First-principles data

Compound  Space group  Case  Theory  Length of lattice vector a [Å]  Lattice constant b [Å]  c [Å]  Density [g/cm³]  Average distance from each atom to its closest neighbor [Å]  Shortest Zn–neighbor distance in the first coordination shell [Å]
Zn3CdS3Se  Pm, No. 6  biaxially strained by +0.5% in the (001) plane  DFT-PBEsol  6.469  3.923  6.760  4.683  2.360  2.305